Simulation summary

DFT-LDA gives Al4AsN2P [I-4, tetragonal] a calculated band gap Eg of 1.16 eV.
HISS predicts that Cl2CuK [R-3m, rhombohedral] has a calculated band gap Eg of 5.49 eV.